According to r2SCAN+rVV10, RaCaF4 in Cmc21 has a lowest optical phonon frequency of 58 1/cm, a highest optical phonon frequency for q → 0 including the nonanalytic term of 493 1/cm, a combined spectral width of the hyperbolic regions of 340 1/cm and a frequency of the softest polar mode of 61 1/cm.